First-principles data

Br|Si6|H at +1.5% strain with 24×10¹² holes per cm² by r2SCAN meta-GGA -> Stark shift of the gap -32 meV, gate voltage -2.64 V, capacitance-equivalent thickness 1.40 nm
H|Ge4|CH3 with 5.5×10¹² holes per cm² by Quantum ESPRESSO (PBE, charged gate) -> Stark shift of the gap -48 meV, gate voltage -0.142 V
H|Si2|H at +0.18% strain with 21×10¹² electrons per cm² by VASP (PBE, rigid bands) -> Stark shift of the gap -6 meV, gate voltage 2.71 V, capacitance-equivalent thickness 1.67 nm
Br|Si3Ge1|CH3 at +1% strain with 5×10¹² holes per cm² by VASP (PBE, rigid bands) -> Stark shift of the gap -131 meV
H|Si2|Cl at +1% strain with 18×10¹² holes per cm² by our DFT code (LDA, charged gate) -> Stark shift of the gap -29 meV, gate voltage -1.78 V, capacitance-equivalent thickness 1.70 nm
H|Si2Ge1Si2|CH3 at −2.3% strain with 16.5×10¹² holes per cm² by r2SCAN meta-GGA -> Stark shift of the gap -43 meV
CN|Si2Ge2Si2|H at −3% strain with 11×10¹² electrons per cm² by our DFT code (LDA, charged gate) -> Stark shift of the gap -55 meV, gate voltage -2.82 V, capacitance-equivalent thickness 1.77 nm
H|Si2|Br at +0.18% strain with 21×10¹² electrons per cm² by VASP (PBE, rigid bands) -> Stark shift of the gap -42 meV, gate voltage 2.69 V, capacitance-equivalent thickness 1.66 nm
Br|Si3|H at −1.5% strain with 20×10¹² holes per cm² by r2SCAN meta-GGA -> Stark shift of the gap 28 meV
H/Ge$_{1}$Si$_{1}$/H under 1% tensile strain at an electron density of 6×10¹² cm⁻² by our DFT code (LDA, rigid bands) -> Stark shift of the gap 9 meV, gate voltage 1.18 V, capacitance-equivalent thickness 2.07 nm
H|Si2|H with 15×10¹² holes per cm² by r2SCAN meta-GGA -> Stark shift of the gap -6 meV, gate voltage -1.63 V, capacitance-equivalent thickness 1.71 nm
H|Si2Ge1|H at +1% strain with 12×10¹² holes per cm² by VASP (PBE, rigid bands) -> Stark shift of the gap -97 meV, capacitance-equivalent thickness 1.78 nm
n-type Br/Si$_{3}$/CN (sheet carrier density 2.5e13 cm⁻², strain +2%) by VASP (PBE, rigid bands) -> Stark shift of the gap 19 meV
CN|Si3Ge1Si1|CN at +2% strain with 20×10¹² electrons per cm² by VASP (PBE, rigid bands) -> Stark shift of the gap -135 meV, capacitance-equivalent thickness 1.88 nm
Br|Si3|H at +1.5% strain with 17×10¹² holes per cm² by Quantum ESPRESSO (PBE, charged gate) -> Stark shift of the gap 36 meV, capacitance-equivalent thickness 1.38 nm
H|Ge1Si2|CH3 at +1.5% strain with 17×10¹² holes per cm² by Quantum ESPRESSO (PBE, charged gate) -> Stark shift of the gap 82 meV, capacitance-equivalent thickness 1.67 nm